GLLB-SC run on GaS (P-6m2) finished: average electron effective mass = 0.55 m0